Simulation summary

Formula, Case, Theory, Remark, Result
"bare silicon (001) wafer surface, 2×1 reconstructed", "reaction GaCl(g) → GaCl* (adsorption of a growth species), in-plane supercell area 2.36 nm²", rev-vdW-DF2//r2SCAN+rVV10, not checked against measurements, ΔE_ads (negative when energetically favorable) -1.33 eV
InGaZnO4 in the amorphous state, one H2O molecule, transition-state theory on r2SCAN+rVV10, "not checked against measurements; a learned potential made the glass; for the intact gas, which may also react with the glass; may be too low, as a cell with no path isn't counted; uncertain by an order of magnitude or more; a real film may be far more permeable; in some cells the gas reacts beyond the saddle", "log10 of the permeability in mol/(m s Pa) (dilute gas, 25 °C, median from one cell) -59.5; log10 of the permeability in mol/(m s Pa) (dilute gas, 200 °C, median from one cell) -43.5; log10 of the permeability in mol/(m s Pa) (dilute gas, 400 °C, median from one cell) -35.4"
Cl_O in amorphous In-Ga-Zn-O (In:Ga:Zn = 10:1:1), "threefold O site in the pristine host, with Ga at 1.84 Å and In at 2.04 and 2.14 Å", DD-PBE0, "a learned potential made the glass; not checked against measurements; one site in one model; the ion has left its site, so it's more like an interstitial near a neutral vacancy; includes a lasting rearrangement of the glass", (-1/+1) level's depth below the conduction band minimum -0.30 eV
bare W(110) surface, "reaction SiH3(NSi2H6) → SiH3* + NSi2H6*, in-plane cell area 1.13 nm²", RPBE//r2SCAN+rVV10, r2SCAN+rVV10 missed its lab check on barriers, activation barrier from the adsorbed state 0.54 eV; apparent barrier (transition state vs. separated reactants) -3.91 eV
"In-Ga-Zn oxide (amorphous, 4:2:3 metal atomic ratio)", "O atom (bonded to 2 Ga and 2 Zn at 1.84 to 2.17 Å), quenched sample no. 1, free of defects", LAK on r2SCAN geometries, such values missed their lab check; a learned potential made the glass, electric quadrupole coupling constant C_Q of the O-17 nucleus -2.46 MHz
"In-Ga-Zn oxide (amorphous, 4:1:1 metal atomic ratio)", "O atom (bonded to 3 In and 1 Ga; 2.64 Å from the defect) at interstitial H (charge -1; as a hydroxyl; nearest metals Zn at 2.3 Å, Ga at 2.5 Å, In at 2.5 Å, Zn at 2.7 Å and Ga at 2.8 Å)", r2SCAN meta-GGA, "such values missed their lab check; a learned potential made the glass; it may ionize in a larger cell; metals trap two of the electrons, and in HSE06 such forms are almost never as stable as charge +1", electric quadrupole coupling constant C_Q of the O-17 nucleus -2.77 MHz; quadrupolar asymmetry parameter η_Q 0.37
the gas-phase reaction ReMe(CO)5 → Re(CO)5 + Me, -, ωB97M-V//PBE0-D3(BJ), -, "DH_298 (bond dissociation enthalpy) 239.7 kJ/mol; free energy change ΔG for the reaction at 298 K, 1 bar 194 kJ/mol; free energy change ΔG for the reaction at 500 K, 1 bar 160 kJ/mol; free energy change ΔG for the reaction at 700 K, 1 bar 127 kJ/mol"
pseudomorphic Al on Mo(100), -, RPBE, the same calculation in r2SCAN+rVV10 missed its lab check on wetting, "layer 1 addition energy per atom, relative to the equilibrium bulk metal (negative: wets) -1.54 eV; film growth energy per atom for monolayer 2, referenced to the relaxed bulk metal 0.13 eV; film growth energy per atom for monolayer 3, referenced to the relaxed bulk metal -0.18 eV; Δγ = (E_ML/sub − E_sub − N E_bulk)/A -2.44 J/m^2; average energy per atom to desorb the whole first monolayer as free atoms 4.69 eV; overlayer-to-subsurface energy difference per atom, E_sub − E_surf, for the first ML capped by one substrate layer 1.76 eV"
an O vacancy holding one H in amorphous In-Ga-Zn oxide (In:Ga:Zn = 3:2:1), "mean over sites, Fermi level at the conduction band minimum, against ½O2 and ½H2", r2SCAN meta-GGA, a learned potential made the glass; not checked against measurements, formation energy at charge +1 3.04 eV
2H-AlN, "P substituting for Al, charge -3, spin 1/2, about C1 symmetry, nucleus: P with 1 N at 1.81 Å and 3 Al at 2.43 to 2.55 Å, part of the defect and with the most spin", r2SCAN on HSE06 geometries, this charge is never the stable one; the isotropic part lacks core polarization, ³¹P isotropic hyperfine interaction a_iso 472 MHz; dipolar ³¹P hyperfine coupling T (A∥ = A_iso + 2T) 209 MHz
gas-phase reaction TiCp2F2 → TiCp2F + F, -, ωB97M(2)//PBE0-D3(BJ), -, DH_298 (bond dissociation enthalpy) 462.8 kJ/mol
"In-Ga-Zn oxide (amorphous, 1:1:2 metal atomic ratio)", "In atom (bonded to 5 O; 3.65 Å from the defect) at interstitial H (charge +1; as a hydroxyl; nearest metals Zn at 2.3 Å, In at 2.6 Å, In at 2.8 Å, Ga at 2.8 Å and Zn at 3.3 Å)", HSE06 on r2SCAN geometries, "such values missed their lab check, which had only other elements; a learned potential made the glass", ¹¹⁵In NMR quadrupolar coupling parameter C_Q -255 MHz